{"compound": "Ca5P3O12F(0001) (P63/m)/Sr3P2O8(0001) (R-3m)", "method": "r2SCAN+rVV10 with HSE06 band edges", "ΔEv (Ca5P3O12F relative to Sr3P2O8) [eV]": -0.473, "ΔEc (Ca5P3O12F relative to Sr3P2O8) [eV]": -0.464}
{"compound": "C2/c LuNbO4(110) on P63mc BeO(11-20)", "method": "r2SCAN+rVV10 with HSE06 band edges", "ΔEv (LuNbO4 relative to BeO) [eV]": 0.492, "ΔEc (LuNbO4 relative to BeO) [eV]": -3.90}
{"compound": "Pm-3m KMgH3(110) on P63/mmc MoSe2(0001), fit 2", "method": "r2SCAN+rVV10 with HSE06 band edges", "ΔEv (KMgH3 relative to MoSe2) [eV]": -0.668, "ΔEc (KMgH3 relative to MoSe2) [eV]": 1.55}
{"compound": "NdSF(001) (P4/nmm)/GaAs(110) (F-43m), lattice match 2", "method": "r2SCAN+rVV10 with HSE06 band edges", "remark": "4f levels left out", "ΔEv (NdSF relative to GaAs) [eV]": -2.01, "ΔEc (NdSF relative to GaAs) [eV]": -1.26}
{"compound": "TmNiSb(110) (F-43m)/ZnSe(110) (F-43m)", "method": "r2SCAN+rVV10 with HSE06 band edges", "remark": "4f levels left out", "ΔEv (TmNiSb relative to ZnSe) [eV]": 1.07, "ΔEc (TmNiSb relative to ZnSe) [eV]": -0.887}
{"compound": "Nb2O5(111) (C2/c)/TeO2(110) (P41212)", "method": "r2SCAN+rVV10 with HSE06 band edges", "ΔEv (Nb2O5 relative to TeO2) [eV]": -1.22, "ΔEc (Nb2O5 relative to TeO2) [eV]": -1.24}
{"compound": "Pa-3 RuTe2(110) on Fd-3m Si(110)", "method": "r2SCAN+rVV10 with HSE06 band edges", "ΔEv (RuTe2 relative to Si) [eV]": -0.534, "ΔEc (RuTe2 relative to Si) [eV]": -0.949}
{"compound": "LaVO4(010) (P21/c)/InI(111) (Cmcm)", "method": "r2SCAN+rVV10 with HSE06 band edges", "ΔEv (LaVO4 relative to InI) [eV]": -3.63, "ΔEc (LaVO4 relative to InI) [eV]": 0.0697}